Benchmark for Tl3CrF6 (Fm-3m)

Lattice constant a. Calculations give 9.182 Å with PBE+U. Experiment gives 8.98 Å (cubic high-temperature form).